Computed values

At the LDA level, neutral interstitial N in Sc<sub>5</sub>Y<sub>3</sub>N<sub>8</sub> (Cm) (32-atom host supercell, chemical potentials taken from the elemental phases) (remark: doubtful: it includes the strain energy of another functional's geometry) shows a formation energy E<sub>f</sub> of 1.39 eV.